[HSE06 on r²SCAN geometries] reduced-density amorphous InGaZnO4 (ρ = 5.24 g cm⁻³), O atom (bonded to 3 In; 3.95 Å from the defect) at interstitial H (charge +1; as a hydroxyl; nearest metals Zn at 2.5 Å, In at 2.7 Å, Ga at 3.2 Å, Ga at 3.4 Å and Zn at 3.5 Å) (remark: such values missed their lab check; a learned potential made the glass): ¹⁷O quadrupolar coupling constant C_Q = 4.96 MHz